1. monoclinic Sn<sub>2</sub>OH<sub>2</sub> (C2/m, No. 12), (010) plane strained biaxially by -1.5%: rev-vdW-DF2 (remark: doubtful: the gap is so narrow that the bands may be inverted) hole mass (harmonic mean over directions) 0.298 m_e
2. Al2BN3 (P3m1), at 6 GPa: PBE hole mass (harmonic mean over directions) 0.857 m_e
3. monoclinic BiLiCl<sub>4</sub> (C2/m, No. 12): PBE+D3(BJ) (remark: doubtful) hole mass (harmonic mean over directions) 1.571 m_e
4. rhombohedral Ag<sub>3</sub>AsO<sub>3</sub> (R3c, No. 161), (0001) plane strained biaxially by -1%: AM05 hole mass (harmonic mean over directions) 1.158 m_e
5. ZrTi3O8 (C222), -1% uniaxial strain along [001]: PBE (remark: doubtful) hole mass (harmonic mean over directions) 2.652 m_e
6. trigonal GeSiO<sub>4</sub> (P321, No. 150), 9 GPa: PBEsol hole mass (harmonic mean over directions) 1.634 m_e
7. rhombohedral Sr<sub>2</sub>NF (strontium nitride fluoride) (R-3m, No. 166): rSCAN (remark: doubtful) hole mass (harmonic mean over directions) 3.027 m_e
8. orthorhombic Ge<sub>2</sub>N<sub>2</sub>O (Cmc2<sub>1</sub>, No. 36), (010) plane strained biaxially by -3%: PBE (remark: doubtful) hole mass (harmonic mean over directions) 1.379 m_e, energy relative to the unstrained cell 18.06 meV/atom